{"formula": "BeCN2", "sg": "I-42d", "xc": "HSEsol", "calculated energy gap [eV]": 5.8}
{"formula": "SrPtGa(11-20) surface", "sg": "P-6m2", "case": "4.3 Å film", "xc": "MGGAC", "calculated energy gap [eV]": 0.0}